When HgCd2MgSe4 [I-42m, tetragonal] is calculated with SevenNet-l3i5 (machine-learned potential), the bulk modulus is 43 GPa.